DFT results

formula	symmetry	case	method	remark	result	expt.
Ta$_5$Ge$_3$	I4/mcm, no. 140	-	DFT (PBEsol)	-	density of states within about 0.4 eV of the Fermi level 0.380 states/eV per atom	-
WSn3S8	R-3m	-	DFT (LDA)	doubtful: it includes the strain energy of another functional's geometry	energy of formation -0.54 eV/atom	-
beta-gallium oxide	-	(100) surface plane, 17.9 Å thick layer	HSE06@PBE	-	computed band gap 3.98 eV	bulk Ga2O3 (β, C2/m): optical gap 4.7 eV (single crystal, (100) face, UV transmission)
NbTaAl$_2$N$_4$O$_2$	P1, no. 1	-	DFT (PBE)	-	computed widest gap near the Fermi level 2.932 eV; computed gap between filled and empty levels 2.932 eV	-